Calculated properties

Crystal & Symmetry & Case & Functional & Remark & Result & expt. \\
\hline
YbAg2Si2 & Fmmm & - & r²SCAN-L & - & density of states within about 0.4 eV of the Fermi energy 0.280 states/eV per atom & - \\
triclinic Cu1 Ga1 Hg2 S3 Te1 & P1, triclinic & - & DFT (r2SCAN) & - & highest zone-center phonon frequency of the computed cell 325.7 cm⁻¹; enthalpy of mixing ΔH$_{mix}$ from the I$\bar{4}$ end members CuHg$_{2}$GaTe$_{4}$ and CuHg$_{2}$GaS$_{4}$ 23.09 meV/atom & - \\
B1 ZnO & - & - & DD-RSH-CAM & - & calculated band gap 3.72 eV & ZnO (P63mc): band gap = 3.3 eV (298 K) \\
tetragonal Al2 Ni1 Pt1 & P4/mmm, tetragonal & under uniaxial strain of +1.6% in the [001] direction, other dimensions fixed & rVV10 & - & wavenumber of the lowest-lying optical phonon at the Brillouin zone centre (negative if imaginary) 85.57 cm⁻¹ & - \\
CrPt4Pd & Pmmm & - & DFT (r2SCAN) & - & a 2.780 Å; length of lattice vector b 3.873 Å; unit-cell parameter c 8.327 Å; calculated density 17.39 g/cm3; ⟨d$_{NN}$⟩ 2.723 Å; mean Cr–neighbor distance (12 nearest neighbors) 2.742 Å & - \\
monoclinic Ag2 As1 Bi1 O6 & C2, monoclinic & +2.4% [100] uniaxial strain & DFT-LDA & - & strain energy 3.312 meV/atom; uniaxial stress (tension positive) 3.368 GPa & - \\
rhombohedral C2 Ge1 Si7 & R3m, rhombohedral & - & PET-OMAD-S (machine-learned potential) & - & VRH shear modulus G 56.61 GPa; Young's modulus (Voigt–Reuss–Hill average) 144.0 GPa; elastic stiffness coefficient c$_{11}$ 165.3 GPa; elastic stiffness coefficient c$_{12}$ 52.04 GPa; elastic stiffness coefficient c$_{13}$ 71.16 GPa; elastic stiffness coefficient c$_{33}$ 256.2 GPa & - \\
orthorhombic Hf2 Ta3 Ti6 Zr1 & Cmmm, orthorhombic & - & PBEsol+DMFT & - & largest lasting magnetic moment of any d shell in the paramagnetic regime 0.234 μB; max. d-shell μ$_{inst}$ 1.642 μB; mass enhancement factor 1.137 & - \\
hexagonal C1 Si5 & P$\bar{6}$m2, hexagonal & - & MEAM (force field) & - & wavenumber of the lowest-lying optical phonon at the Brillouin zone centre (negative if imaginary) -63.38 cm⁻¹ & - \\
Ta2SiC & P63/mmc & - & DFT (r2SCAN) & - & calculated density 12.17 g/cm3; ⟨d$_{NN}$⟩ 2.313 Å; a 3.215 Å; unit-cell parameter c 12.26 Å; average distance from the Si site to its 12 nearest neighbors 2.927 Å & - \\
monoclinic Cd1 Cs1 K1 O2 & C2/m, monoclinic & - & N12 & doubtful: it includes the strain energy of another functional's geometry & ΔE$_{f}$ -1.00 eV/atom & - \\
tetragonal Be1 Cd3 Se4 & I$\bar{4}$2m, tetragonal & - & DFT (PBEsol) & - & ΔE$_{f}$ -0.61 eV/atom & - \\
monoclinic Ca3 Ge1 O8 Sr3 & C2/m, monoclinic & under biaxial strain of +1.5% in the (001) plane & PET-OMat-S+D3(BJ) (machine-learned potential) & - & mean atomic volume 15.8 Å3/atom & - \\
triclinic Hg2 Mn1 S2 Se2 Zn1 & P1, triclinic & under biaxial strain of -1.5% in the (001) plane & DFT-LDA & - & calculated band gap 0.30 eV & - \\
cubic Ir7 Ni1 & Fm$\bar{3}$m, cubic & - & DFT-LDA & doubtful & mean atomic volume 13.6 Å3/atom & - \\
rhombohedral KNbO3 & R3m & +1.5% uniaxial strain along [1-100] & TM & - & calculated smallest direct gap 3.245 eV & - \\
KNaGa2Si2 & P4mm & - & PET-OMat-S (machine-learned potential) & - & VRH shear modulus G 12.15 GPa; Young's modulus (Voigt–Reuss–Hill average) 31.63 GPa; elastic stiffness coefficient c$_{11}$ 48.34 GPa; elastic stiffness coefficient c$_{12}$ 27.42 GPa; elastic stiffness coefficient c$_{13}$ 16.38 GPa; elastic stiffness coefficient c$_{33}$ 32.58 GPa & - \\
monoclinic S4 Se2 Sn2 Zr1 & Cm, monoclinic & - & r²SCAN+D3(BJ) & - & mean atomic volume 24.3 Å3/atom & - \\
tetragonal Ag1 Cd1 Sc2 & P4/mmm, tetragonal & keeping the CdY$_{2}$Ag lattice & DFT (PBEsol) & - & wavenumber of the lowest-lying optical phonon at the Brillouin zone centre (negative if imaginary) 57.36 cm⁻¹ & - \\
CdMg2S2Se & R3m & at 2 GPa & GW (G0W0@r²SCAN) & - & calculated smallest direct gap 3.089 eV & - \\
RaSrSeTe & R3m & - & DFT (r2SCAN) & - & mean atomic volume 38.8 Å3/atom & - \\
trigonal Hf1 Rh9 V2 & P$\bar{3}$m1, trigonal & - & DFT-LDA & doubtful: it includes the strain energy of another functional's geometry & enthalpy of mixing ΔH$_{mix}$ from the Pm$\bar{3}$m end members VRh$_{3}$ and HfRh$_{3}$ 7.547 meV/atom & - \\
chalcopyrite CuBSe$_{2}$ & - & (001) biaxial strain, ε$_{∥}$ = +1.5%, ε$_{⊥}$ = 0 & DFT (PBEsol) & - & calculated smallest direct gap 1.337 eV & - \\
cubic La1 P1 Pd1 & F$\bar{4}$3m, cubic & - & B1WC & - & calculated smallest direct gap 1.842 eV & - \\
cubic Cu1 Ni1 Te1 & F$\bar{4}$3m, cubic & - & r²SCAN+rVV10 & - & ΔE$_{f}$ -0.09 eV/atom & - \\
rhombohedral Cu3 Se3 Ta1 Te1 & R3m, rhombohedral & - & r²SCAN+D3(BJ) & - & orientationally averaged electronic relative permittivity ε$_{r}$,∞ 7.044; n$_{∞}$ (orientational average) 2.654 & - \\
tetragonal Al1 C2 Zr1 & P4/mmm, tetragonal & - & PET-OMAD-S (machine-learned potential) & without LO-TO splitting & ω$_{max}$(Γ) 678 cm⁻¹ & - \\
NbTa2W3 & Amm2 & - & TM & - & calculated band gap 0.00 eV & - \\
Sc6Cu4AlIn & I4/mmm & - & PET-OMat-S (machine-learned potential) & without LO-TO splitting & ω$_{max}$(Γ) 265 cm⁻¹ & - \\
tetragonal Al3 Co1 Rh2 & P4/mmm, tetragonal & - & PET-OMat-S (machine-learned potential) & - & mean atomic volume 12.9 Å3/atom & - \\
tetragonal C5 Zr4 & I4/m, tetragonal & keeping the Ti$_{4}$C$_{5}$ lattice & DFT (PBEsol) & - & density of states within about 0.2 eV of the Fermi energy 0.335 states/eV per atom & - \\
rhombohedral Ga1 In3 Mg2 O8 & R$\bar{3}$m, rhombohedral & - & DFT (r2SCAN) & - & wavenumber of the lowest-lying optical phonon at the Brillouin zone centre (negative if imaginary) 88.68 cm⁻¹; Tr(κ$_{L}$)/3 at room temperature 16.95 W/(m·K); lattice thermal conductivity perpendicular to the c axis at room temperature 17.07 W/(m·K); c-axis κ$_{lat}$ at room temperature 16.72 W/(m·K); mean phonon thermal conductivity κ$_{ph}$ at room temperature, excluding phonon-isotope scattering 17.01 W/(m·K) & - \\